Simulation summary

rhombohedral AcSrAsSe (R3m) was studied in r²SCAN+rVV10, where its energy above the convex hull equals 58 meV atom⁻¹, its cohesive energy equals 4.91 eV/atom, its calculated density equals 6.06 g/cm3 and its formation energy with SOC equals -2.023 eV/atom.